First-principles data

monoclinic Fe4Pt3Ni (space group C2/m), cobalt substituting for platinum (next to 8 Fe, 2 Ni and 2 Pt), 8.33% Co doping | DFT-PBEsol | density of states N(E) averaged over approximately E_F ± 0.4 eV: 0.848 states/eV per atom | degree of spin polarisation around E_F: -25.13 % | total spin moment m_s of the cell: 51.74 μB | maximum atom-resolved spin moment: 2.839 μB
ZrRu3C (space group Pm-3m), Y substituting for Zr, 1 in 8 | DFT-r2SCAN | lattice parameter a: 4.080 Å | mean distance between the dopant and its 12 nearest neighbours: 2.938 Å | volume change per atom: 0.577 %